Simulation summary

When tetragonal PdO (P42/mmc) (at 15 GPa) is calculated with RPBE, the minimum optical phonon frequency ω_min at the Γ point (imaginary modes negative) is 151.1 cm⁻¹.